{"formula": "Ca3Rh4Sn13", "sg": "Pm-3n", "xc": "DFT (r2SCAN)", "shear modulus μ [GPa]": 29.3, "E [GPa]": 78.3, "Poisson's ratio ν": 0.34, "calculated density [g/cm³]": 7.44, "bulk modulus B [GPa]": 79.7, "universal anisotropy index A^U": 0.57}
{"formula": "MgZn2F6", "sg": "P42/mnm", "xc": "DFT (r2SCAN)", "shear modulus μ [GPa]": 42.6, "E [GPa]": 114, "Poisson's ratio ν": 0.33, "calculated density [g/cm³]": 4.39, "bulk modulus B [GPa]": 112, "universal anisotropy index A^U": 1.7}
{"formula": "Pt5Al3", "sg": "Pbam", "xc": "DFT (r2SCAN)", "shear modulus μ [GPa]": 70.9, "E [GPa]": 192, "Poisson's ratio ν": 0.36, "calculated density [g/cm³]": 15.1, "bulk modulus B [GPa]": 221, "universal anisotropy index A^U": 0.44, "measured": "density = 15.342 g/cm³ (X-ray)"}
{"formula": "Y2NbIr4Si3", "sg": "P-4m2", "xc": "DFT (r2SCAN)", "shear modulus μ [GPa]": 64.3, "E [GPa]": 174, "Poisson's ratio ν": 0.35, "calculated density [g/cm³]": 10.8, "bulk modulus B [GPa]": 191, "universal anisotropy index A^U": 0.35}